DFT (r2SCAN) gives BaRh4B (P6/mmm, No. 191) an atomic volume of 16.3 A^3/atom.
r²SCAN+rVV10 gives AgB2AsO6 (C2/c, No. 15) an atomic volume of 11.7 A^3/atom.
DFT (r2SCAN) predicts that Ca2NiAl3 (P63/mmc, No. 194) has an atomic volume of 19.4 A^3/atom.
DFT (r2SCAN) gives Cu5PS4Cl2 (Amm2, No. 38) an atomic volume of 17.1 A^3/atom.